r²SCAN predicts that Ni12SiSb3 [P4/mmm] has a Bader volume averaged over Ni sites of 11.1 Å³, a Bader volume averaged over Si sites of 11.2 Å³ and a Bader volume averaged over Sb sites of 16.1 Å³.
r²SCAN predicts that Ga₂Au₄TiSc [P4/mmm, No. 123] has a Bader volume averaged over Sc sites of 10.3 Å³, a Bader volume averaged over Ti sites of 10.1 Å³, a Bader volume averaged over Au sites of 22.1 Å³ and a Bader volume averaged over Ga sites of 14.1 Å³.
r²SCAN+rVV10 predicts that Au2SnBi [Pmmn] has a Bader volume averaged over Au sites of 23.4 Å³, a Bader volume averaged over Sn sites of 21.6 Å³ and a Bader volume averaged over Bi sites of 27.2 Å³.
r²SCAN predicts that Ga₃MnHf₄ [Pmm2, No. 25] has a Bader volume averaged over Hf sites of 16.3 Å³, a Bader volume averaged over Mn sites of 19.3 Å³ and a Bader volume averaged over Ga sites of 20.8 Å³.